Calculated properties

Ni2V3(0 0 1) (I4/mmm), slab thickness = 9.5 Å | SCAN+rVV10 | mean density of states in a window of roughly ±0.2 eV centred on E_F 1.258 states/eV per atom
Mo2Ti2CN (Imm2) | LDA | mean density of states in a window of roughly ±0.2 eV centred on E_F 0.815 states/eV per atom